Calculated properties

Si0.5Ge0.5(100)-(2×1), with one H on each dimer atom, surface Ge atom (bonded to Si and 3 Ge; 1.2 Å below the surface's top heavy atom; one of 3 alike)
functional: HSE06 ΔSCF on r2SCAN+rVV10 geometries
remark: one random arrangement of the alloy; a 3p hole stands in for the 3d one
E_B(Ge 3d5/2) (E_vac = 0, calibrated to one experimental line): 33.69 eV
Ge 3d5/2 chemical shift referenced to the substrate's own Ge 3d5/2 line: 0.01 eV